DFT results

According to LDA, Ba2Rh2Zn (space group R-3m) (remark: doubtful: it includes the strain energy of another functional's geometry) has a heat of formation of -0.15 eV per atom.
At the vdW-DF-cx level, NaAsTe2 (space group R-3m) shows a heat of formation of -0.38 eV per atom.
At the r2SCAN level, Ta2RuNi (space group P4/mmm) shows a heat of formation of -0.23 eV per atom.
At the PBEsol level, KBeP (space group P-6m2) shows a heat of formation of -0.42 eV per atom.
According to r²SCAN+rVV10, Cu2O (dicopper oxide) (space group P43212) has a heat of formation of -0.34 eV per atom. In experiments on Cu2O (Pn-3m), the formation enthalpy is -40 kcal/mol.
At the PET-MAD-S 1.6 (machine-learned potential) level, InGaAl3P5 (space group R3m) shows a heat of formation of -0.60 eV per atom.
According to PET-MAD-S 1.6 (machine-learned potential), RbLiTeBr6 (space group P312) has a heat of formation of -1.21 eV per atom.
At the GAM level, ScNaSSe (space group R3m) shows a heat of formation of -1.24 eV per atom.